Simulation summary

Within MEAM (force field), Fe₂Mn (space group P3̄m1) (biaxially strained by -3% in the (0001) plane) is found to have a strain-induced change in total energy of 23.01 meV/atom and an average in-plane normal stress (+ tensile, − compressive) of -10.75 GPa.
Within EAM (force field), cobalt monoaluminide (CoAl) (space group P2₁3) (+4.5% (111) biaxial strain, out-of-plane dimension fixed) is found to have a strain-induced change in total energy of 49.01 meV/atom and an average in-plane normal stress (+ tensile, − compressive) of 14.68 GPa.
N₇Sc₅Y₂ (space group Immm) ([010]–[001] shear strain: +1.5%) was studied in MACE-MPA-0 (machine-learned potential), where its strain-induced change in total energy equals 1.296 meV/atom and its shear stress component equals 2.217 GPa.
Within LDA+SOC, Li₂O₆TeZr (space group R3) (biaxially strained by -0.8% in the (0001) plane) is found to have a strain-induced change in total energy of 0.963 meV/atom and an average in-plane normal stress (+ tensile, − compressive) of -1.895 GPa.